| Formula | Space group | System | Method | Result |
|---|---|---|---|---|
| MnFe$_6$Ge | P$\bar{6}$m2, #187 | - | HSE06 | computed band gap 0.00 eV |
| Hf4MoSe5Te5 | P3m1 | - | HSE06 | density of states within about 0.4 eV of the Fermi level 0.203 states/eV per atom |
| InGa5Te3Se3 | Cm | +0.5% biaxial strain in the (001) plane | rev-vdW-DF2 | mean electron effective mass 0.14 electron masses |
| Co$_4$ZnIn$_3$ | P4/mmm, #123 | - | HSE06 | density of states within about 0.2 eV of the Fermi level 0.215 states/eV per atom; shear modulus (Hill average) 85.42 GPa; Young's modulus (Hill average) 216.8 GPa; elastic constant C11 246.0 GPa; elastic constant C12 113.5 GPa; elastic constant C13 109.2 GPa |
| Ti$_2$Fe$_2$Rh$_2$SiAl | P$\bar{4}$m2, #115 | - | HSE03 | computed band gap 0.00 eV |
| Ge$_5$Si$_4$C | Imm2, #44 | - | r2SCAN | density of states within about 0.2 eV of the Fermi level 0.037 states/eV per atom |
| C$_4$Cl$_4$S$_3$ | P$\bar{1}$, #2 | at 3 GPa | HSE06+D3 | longest distance from Cl to its first shell of neighbours 2.027 Å; change in volume -19.31 % |
| Ba$_2$CaSe$_3$ | P$\bar{3}$m1, #164 | - | SevenNet-0+D3(BJ) (machine-learned potential) | formation energy -2.10 eV per atom |